Compound & System & Functional & Remark & Result \\
\hline
CHCOH* dissociation to CCOH* + H* at the (10$\bar{1}$5) surface of ruthenium & - & harmonic transition-state theory on rev-vdW-DF2 & this method missed its lab check on barriers & log10(k$_{1}$/s⁻¹), forward step, T = 200 °C 12.0; log10(k$_{1}$/s⁻¹), forward step, T = 300 °C 12.2; log10(k$_{1}$/s⁻¹), forward step, T = 400 °C 12.4; log10 of the backward rate constant in site⁻¹ s⁻¹ at 300 °C and unit coverages 7.1; log10 of the reactive sticking coefficient at 300 °C 0.0 \\
SiHCl* dissociation to SiCl* + H* at the (111) surface of rhodium & - & harmonic transition-state theory on RPBE//rev-vdW-DF2 & the saddle is mainly another motion than the bond's breaking & log10(k$_{1}$/s⁻¹), forward step, T = 200 °C 12.4; log10(k$_{1}$/s⁻¹), forward step, T = 300 °C 12.4; log10(k$_{1}$/s⁻¹), forward step, T = 400 °C 12.5; log10 of the backward rate constant in site⁻¹ s⁻¹ at 300 °C and unit coverages 5.0 \\
CH$_{3}$CCHCCH* + O* → CH$_{2}$CCHCCH* + OH* on Mo(321) & - & harmonic transition-state theory on RPBE//rev-vdW-DF2 & - & log10 of the forward rate constant in s⁻¹ at 200 °C, per site at unit coverages -5.1; log10 of the forward rate constant in s⁻¹ at 300 °C, per site at unit coverages -2.1; log10 of the forward rate constant in s⁻¹ at 400 °C, per site at unit coverages 0.1; log10 of the backward rate constant in site⁻¹ s⁻¹ at 300 °C and unit coverages 2.4 \\
the reaction Ir(acac)(CO)2* → Ir(CH3C(O)CC(CH3)O)(CO)2* + H* on Ir(111) precovered with 6.2 CH3 per nm² & 1.61 nm² cell, acac: acetylacetonate & harmonic transition-state theory on optB88-vdW//rev-vdW-DF2 & the same calculation in rev-vdW-DF2 missed its lab check on clean surfaces' barriers; the barrier may be too high, as the path starts above the reactants' lowest state; may be too fast, as any rise to the separated fragments isn't counted & log10(k$_{1}$/s⁻¹), forward step, T = 200 °C -9.0; log10(k$_{1}$/s⁻¹), forward step, T = 300 °C -5.3; log10(k$_{1}$/s⁻¹), forward step, T = 400 °C -2.7; decadic logarithm of the reactive sticking coefficient at 300 °C in the absence of blocking by the layer -10.7 \\